{"compound": "Nb-substituted R3m InGaZnO4 (Ga-site fraction 4%, dopant density 4.9×10²⁰ cm⁻³)", "system": "Ga and Zn on separate crystal planes, periodically arranged neutral dopants, cell fixed to the undoped r2SCAN one, site point group m, spin-orbit interaction omitted", "method": "r²SCAN", "remark": "the same calculation in HSE06 missed its lab check", "optical m* for n-type carriers [mₑ]": 0.422, "bare plasma frequency ω_p [eV]": 1.79}
{"compound": "InSb (F-43m) with Se on 6.25% of the Sb sites (9.0×10²⁰ cm⁻³)", "system": "periodic array of neutral dopants, at the undoped r2SCAN+rVV10 lattice, no spin-orbit coupling", "method": "LAK on r2SCAN geometries", "remark": "the same calculation in HSE06 missed its lab check; the sampled k-points may miss some valleys", "optical m* for n-type carriers [mₑ]": 0.224, "bare plasma frequency ω_p [eV]": 2.35}